Calculated properties

[PBEsol] orthorhombic AlWO4 (Cmmm, no. 65), -1.5% strain applied along the [001] axis: DOS near E_F (about ±0.2 eV) = 0.212 states/eV per atom, ΔE vs. the undeformed cell = 2.741 meV/atom, applied uniaxial stress (σ > 0 for tension) = -6.000 GPa
[r2SCAN] rhombohedral Cu3CdO4 (R3m, no. 160): DOS near E_F (about ±0.2 eV) = 0.934 states/eV per atom
[PBEsol] cubic InAgAu (F-43m, no. 216): DOS near E_F (about ±0.2 eV) = 0.390 states/eV per atom, ⟨v_F⟩ = 11.26 10⁵ m/s, VRH shear modulus G = 1.72 GPa, Hill-averaged Young's modulus = 5.14 GPa, single-crystal elastic constant C11 = 90.51 GPa, single-crystal elastic constant C12 = 87.49 GPa
[LDA] PdTe (Cmcm): DOS near E_F (about ±0.2 eV) = 0.444 states/eV per atom, ⟨v_F⟩ = 5.448 10⁵ m/s
[HSE06] hexagonal GaPdAg (P-6m2, no. 187): DOS near E_F (about ±0.2 eV) = 0.268 states/eV per atom, ⟨v_F⟩ = 11.38 10⁵ m/s
[SCAN+rVV10] tetragonal ordered Hf0.5Zr0.5RuAs (P-4m2, no. 115): DOS near E_F (about ±0.2 eV) = 1.102 states/eV per atom
[r2SCAN+SOC] Mg2YFe2 (I4/mmm): DOS near E_F (about ±0.2 eV) = 0.573 states/eV per atom, largest local magnetic moment (spin contribution) = 2.521 Bohr magnetons, maximum absolute site-resolved orbital moment m_orb = 0.052 Bohr magnetons
[r2SCAN] ZnNbF6 (P312), +2.4% biaxial strain in the (0001) plane: DOS near E_F (about ±0.2 eV) = 1.679 states/eV per atom, ΔE vs. the undeformed cell = 3.410 meV/atom, mean in-plane stress (negative in compression) = 1.485 GPa
[PBEsol] WC-type RuB, -1% biaxial strain parallel to (10-10): DOS near E_F (about ±0.2 eV) = 0.276 states/eV per atom, ⟨v_F⟩ = 6.657 10⁵ m/s, ΔE vs. the undeformed cell = 4.571 meV/atom, mean in-plane stress (negative in compression) = -7.443 GPa
[r2SCAN+SOC] NiAs-type CrTe: DOS near E_F (about ±0.2 eV) = 0.366 states/eV per atom, largest local magnetic moment (spin contribution) = 3.946 Bohr magnetons, maximum absolute site-resolved orbital moment m_orb = 0.013 Bohr magnetons [experimental value: ordered moment = 2.45 μB (NiAs type, for Cr)]
[OFR2] SrMg2Zn2Ga2 (R-3m): DOS near E_F (about ±0.2 eV) = 0.263 states/eV per atom
[HISS] rhombohedral NiAg2O2 (R-3m, no. 166) (remark: doubtful: it relaxed to a cell whose proportions differ from the given one's by over 8%): DOS near E_F (about ±0.2 eV) = 0.264 states/eV per atom, near-E_F spin polarization = 75.02 %, largest local magnetic moment (spin contribution) = 1.623 Bohr magnetons
[PBEsol] tetragonal PtIrW2 (P4/mmm, no. 123): DOS near E_F (about ±0.2 eV) = 0.509 states/eV per atom, ⟨v_F⟩ = 5.416 10⁵ m/s, VRH shear modulus G = 198.8 GPa, Hill-averaged Young's modulus = 501.2 GPa, single-crystal elastic constant C11 = 510.9 GPa, single-crystal elastic constant C12 = 315.4 GPa
[WC] hexagonal Ta2P3 (P-6m2, no. 187): DOS near E_F (about ±0.2 eV) = 0.644 states/eV per atom
[MS2] trigonal In3AuCo (P3m1, no. 156), external pressure of 6 GPa: DOS near E_F (about ±0.2 eV) = 0.309 states/eV per atom
[OFR2] trigonal SnVS2Se2 (P-3m1, no. 164): DOS near E_F (about ±0.2 eV) = 0.331 states/eV per atom, near-E_F spin polarization = 82.38 %, largest local magnetic moment (spin contribution) = 1.309 Bohr magnetons